First-principles data

Within r²SCAN ΔSCF, an N atom (bonded to 6 Ti at 2.05 to 2.15 Å; 1.2 Å into the electrode from the electrode's outer plane that the polarization points away from) in a stack of orthorhombic Hf0.5Zr0.5O2 between TiN(111) electrodes (remark: atoms' shifts narrowly missed their lab check; one small model of the interface; the stack's own moments are left out) is found to have a Fermi-level-referenced N 1s binding energy (calibrated with one measured line) of 397.54 eV and a XPS binding-energy shift of N 1s referenced to the average line in the electrode's interior of 0.48 eV.